* clean Pt(111) surface, reaction Ru(tmm)(CO)3 → C7H5O3Ru* + H* (by C-H scission; Ru(tmm)(CO)3 = tricarbonyl(trimethylenemethane)ruthenium), 1.07 nm² of surface per supercell: r²SCAN+rVV10 (remark: its electronic state is in doubt) Bader charge on the reacting Pt atom in the transition state 0.05 e, Bader charge on the reacting C atom in the transition state -0.18 e, Bader charge on the reacting H atom in the transition state 0.07 e